Computed values

Compound & Symmetry & System & Theory & Remark & Result & experimental value \\
\hline
tetragonal ZrOS & P4/nmm & -3.6% biaxial strain in the (110) plane, other dimensions held & r2SCAN & - & hole conductivity effective mass (directional harmonic mean) 0.476 mₑ; strain energy E_s 53.20 meV per atom; average in-plane stress (tensile positive) -18.91 GPa & - \\
ordered SrTi₀.₅Zr₀.₅O₃ & No. 123 & using the Sr₂HfZrO₆ cell parameters & r2SCAN & doubtful & hole conductivity effective mass (directional harmonic mean) 1.508 mₑ & - \\
HfAl₂BaO₆ & No. 155 & at 3 GPa & PBE & - & hole conductivity effective mass (directional harmonic mean) 1.076 mₑ & - \\
AlB₅N₆ & No. 189 & - & rev-vdW-DF2 & - & hole conductivity effective mass (directional harmonic mean) 0.919 mₑ & - \\
ordered Cd₀.₂Zn₀.₈Te & No. 119 & +1% [001] uniaxial strain, lateral dimensions fixed & LDA & - & hole conductivity effective mass (directional harmonic mean) 0.169 mₑ; strain energy E_s 0.528 meV per atom; axial stress under uniaxial loading (tensile positive) 0.728 GPa & - \\
ordered Sn₃Mg₀.₅Zn₀.₅O₄ & - & isolated sheet, strained +2% along both in-plane axes & r2SCAN & - & hole conductivity effective mass (directional harmonic mean) 4.761 mₑ; strain energy E_s 7.454 meV per atom; average in-plane stress σ_2D (+ tensile, − compressive) 1.709 N/m & - \\
In₅Cl₉ & No. 167 & +2.4% (0001) biaxial strain & LAK & doubtful & hole conductivity effective mass (directional harmonic mean) 2.893 mₑ & - \\
B₆As₅N & No. 157 & - & PBE & - & hole conductivity effective mass (directional harmonic mean) 0.344 mₑ & - \\
vacancy-ordered double perovskite Cs2SnCl6 & Fm-3m & +0.8% uniaxial strain along [001] & r2SCAN+D3(BJ) & doubtful & hole conductivity effective mass (directional harmonic mean) 1.708 mₑ & - \\
4H-silicon carbide & No. 186 & +1% (0001) biaxial strain & LDA & - & hole conductivity effective mass (directional harmonic mean) 0.656 mₑ; strain energy E_s 3.848 meV per atom; average in-plane stress (tensile positive) 6.005 GPa & unstrained SiC (4H, P63mc): hole mass 1 m_e (density-of-states) \\
ordered LiTa₀.₅Nb₀.₅O₃ & No. 38 & - & PBE & - & hole conductivity effective mass (directional harmonic mean) 3.222 mₑ & - \\
ordered In₀.₅Ga₀.₃₇₅Al₀.₁₂₅N & No. 6 & - & LDA & - & hole conductivity effective mass (directional harmonic mean) 0.225 mₑ & - \\
Ga₃LuO₆ & No. 146 & - & PBEsol & doubtful & hole conductivity effective mass (directional harmonic mean) 2.634 mₑ & - \\
K₂Si₂O₅ (potassium disilicate) & No. 88 & - & PBEsol & doubtful & hole conductivity effective mass (directional harmonic mean) 5.608 mₑ & - \\
SnOsO & No. 31 & +2.4% biaxial strain in (001), no Poisson relaxation & PBEsol & doubtful: the gap is so narrow that the bands may be inverted & hole conductivity effective mass (directional harmonic mean) 2.892 mₑ & - \\
Cu2InScO4 & P-31m & - & PBE+U & - & hole conductivity effective mass (directional harmonic mean) 1.938 mₑ & - \\
Hg₄PbS₅ & No. 44 & - & PBE & - & hole conductivity effective mass (directional harmonic mean) 1.675 mₑ & - \\
RbCdScN2 & P-4m2 & - & r2SCAN & - & hole conductivity effective mass (directional harmonic mean) 1.638 mₑ & - \\
ordered Zr₀.₅Ti₂.₅N₂O₃ & No. 8 & +1% biaxial strain in (001), no Poisson relaxation & PBE & - & hole conductivity effective mass (directional harmonic mean) 0.875 mₑ; strain energy E_s 2.759 meV per atom; average in-plane stress (tensile positive) 4.048 GPa & - \\
β-hafnium nitride iodide & - & - & LDA & - & hole conductivity effective mass (directional harmonic mean) 0.528 mₑ & - \\
AsTaF₈ & No. 65 & at 2 GPa & optB88-vdW & doubtful & hole conductivity effective mass (directional harmonic mean) 2.277 mₑ & - \\
Cs2Te3 & Cmc21 & +0.75% shear strain between [100] and [010] & PBEsol & - & hole conductivity effective mass (directional harmonic mean) 0.550 mₑ; strain energy E_s 0.057 meV per atom; stress in shear 0.064 GPa & - \\
Zr₃SrBa₂O₉ & No. 65 & - & PBEsol & doubtful & hole conductivity effective mass (directional harmonic mean) 1.219 mₑ & - \\
ZnSiAs₂ (zinc silicon arsenide) & No. 122 & using the CdSiAs₂ cell parameters & PBEsol & doubtful: the gap is so narrow that the bands may be inverted & hole conductivity effective mass (directional harmonic mean) 0.054 mₑ & - \\